We ran PBEsol+U on MgBeZn2Se4 in P3m1 and found that its directionally averaged hole effective mass (harmonic mean) is 0.414 m0. When kesterite CdAg2SnS4 is calculated with PBEsol (remark: doubtful: the gap is so narrow that the bands may be inverted), the directionally averaged hole effective mass (harmonic mean) is 0.162 m0. When Zr2Pt2SnSi in R3m is calculated with r2SCAN, the directionally averaged hole effective mass (harmonic mean) is 0.446 m0. We ran OFR2 on Y2ScAlO6 in C2/m and found that its directionally averaged hole effective mass (harmonic mean) is 1.066 m0. We ran PBEsol on AuSbO4 in C2/c (remark: doubtful) and found that its directionally averaged hole effective mass (harmonic mean) is 4.045 m0. When InSeO3F in P2_1/m is calculated with r2SCAN, the directionally averaged hole effective mass (harmonic mean) is 1.522 m0. We ran r2SCAN on Ca6SnO8 in Fm-3m and found that its directionally averaged hole effective mass (harmonic mean) is 1.153 m0. When MgZn3F8 in Immm is calculated with r²SCAN+D4 (remark: doubtful), the directionally averaged hole effective mass (harmonic mean) is 2.397 m0.